Ta6WMo5 (Immm) was studied in HSE06 hybrid DFT, where its theoretical band gap equals 0.0 eV.

PoGa2Se4 (I4/m) was studied in PET-MAD-S 1.6 (machine-learned potential), where its elastic constant C44 equals 17.70 GPa, its Poisson's ratio (Hill average) equals 0.171, its longitudinal speed of sound in a polycrystal equals 2.887 km/s, its transverse speed of sound in a polycrystal equals 1.819 km/s and its elastic Debye temperature equals 197.9 K.

Within r2SCAN+D3(BJ)-ATM+SOC, the (110) surface of HfZr2Cu (P4/mmm) (6.7 Å film) (remark: doubtful: it includes the strain energy of another functional's geometry) is found to have a surface energy of 2.0 J/m².

Within SG4, Cs2MgFeH6 (P-3m1) is found to have an elastic constant C44 of 6.97 GPa, a highest zone-centre vibration of the computed cell of 1617 cm⁻¹, a Poisson's ratio (Hill average) of 0.248, a longitudinal speed of sound in a polycrystal of 3.223 km/s, a transverse speed of sound in a polycrystal of 1.866 km/s and an elastic Debye temperature of 245.0 K.

Within HSE06 hybrid DFT, TaRh6Pt5(010) (Cmmm) (17.4 Å thick layer) is found to have a work function of 5.2 eV.

MgAgInSe2S (Cm) was studied in N12, where its bulk modulus equals 50 GPa.

PtPd6Cd (P4/mmm) was studied in DFT (PBEsol), where its volume equals 15 Å³ per atom.

Al2NP (P-4m2) was studied in optB88-vdW (remark: doubtful: the average over energy may be far from the value at the Fermi level itself, and can even change the other way), where its density of states within about 0.4 eV of the Fermi level equals 0.142 states/eV per atom.

P substituting for Se (next to 1 Ga and 2 In) in In3GaSe2S2 (Cm) (1 in 6) was studied in r2SCAN+D3(BJ), where its lattice constant a equals 11.56 Å, its lattice constant b equals 3.933 Å, its lattice constant c equals 8.624 Å, its mean distance from the doped site to its 3 nearest neighbours equals 2.523 Å and its change in volume per atom equals -6.677 %.

Sn5Ge7 (Cm) was studied in DFT-LDA, where its density of states within about 0.4 eV of the Fermi level equals 0.089 states/eV per atom.

Within SevenNet-0 (machine-learned potential), MgRuIn2 (Cmcm) is found to have a shear modulus (Hill average) of 18.95 GPa, a Young's modulus (Hill average) of 52.04 GPa, a Poisson's ratio (Hill average) of 0.373, a longitudinal speed of sound in a polycrystal of 3.571 km/s, a transverse speed of sound in a polycrystal of 1.607 km/s and an elastic Debye temperature of 198.5 K.

Within rVV10, Br substituting for S (site 4 of 6) in ZrSnS3Se (Cm) (16.7% Br) is found to have a density of states within about 0.4 eV of the Fermi level of 0.258 states/eV per atom.